Computed values

Formula, Space group, System, Method, Density of electronic states g(E) within roughly 0.2 eV on either side of the Fermi level [states/eV per atom], Average Fermi velocity [10⁵ m/s]
RhIn2, Fm-3m, lattice fixed to that of AuIn2, HISS, 0.448, 10.39